Q: What does r2SCAN on HSE06 geometries give for Mn_Hf in monoclinic HfO2 (charge +2, spin 5/2, about C1 symmetry, nucleus: O with 3 Hf at 2.05 to 2.12 Å, 5.23 Å from the atom with the most spin)?
A: The eQV_zz/h at the ¹⁷O nucleus is -1.07 MHz and the spin-up minus spin-down electron count in the atom's Voronoi cell is 0.109 electrons.

Q: What does r2SCAN on HSE06 geometries give for C on Si's site next to a vacancy of O in α-quartz SiO2 (space group P3221) (charge +1, spin 1/2, about C1 symmetry, nucleus: O with 1 C at 1.27 Å and 1 Si at 1.70 Å, 3.95 Å from the atom with the most spin) (remark: this charge is never the stable one)?
A: The eQV_zz/h at the ¹⁷O nucleus is -9.63 MHz and the spin-up minus spin-down electron count in the atom's Voronoi cell is 0.016 electrons.

Task: estimate the r2SCAN on HSE06 geometries result for the V_Al–F_O pair in sapphire (Al2O3) (charge -1, spin 1/2, about C1 symmetry, nucleus: O with 3 Al at 1.76 to 1.84 Å, 3.13 Å from the atom with the most spin).
Answer: eQV_zz/h at the ¹⁷O nucleus 1.51 MHz and spin-up minus spin-down electron count in the atom's Voronoi cell 0.059 electrons